Computed values

* B_Si at the Σ5 (210)[001] STGB in diamond-cubic Si, most stable site, charge 0, one solute atom per 0.99 nm²: r2SCAN (remark: a carrier is delocalized, so it depends on the cell's size) shortest B-Si distance from the solute 2.04 Å, Bader partial charge of the B impurity atom -1.66 e, Voronoi volume V_V of solute B 14.3 Å³
* B in an interstitial site at the Ru(0001)/tetragonal MoSi₂(110) coincidence interface, ground-state site, 1 solute atom / 1.24 nm², 7:19 surface-cell match, in-plane rotation 4.2°, strain in Ru 1.6% and 1.3%: r2SCAN (remark: an idealized interface, with no sites tried inside the Ru) shortest B-Si distance from the solute 1.96 Å, shortest B-Ru distance from the solute 2.01 Å, shortest B-Mo distance from the solute 2.32 Å, Bader partial charge of the B impurity atom -1.23 e, Voronoi volume V_V of solute B 9.1 Å³